We ran rev-vdW-DF2 on Ge4S2SeTe in Pm (remark: doubtful: the gap is so narrow that the bands may be inverted) and found that its electron effective mass m* is 0.15 m₀.

We ran r2SCAN+D3(BJ) on SnCl4 in P2/c (+2.4% biaxial strain in the (001) plane, other dimensions held) and found that its electron effective mass m* is 0.90 m₀.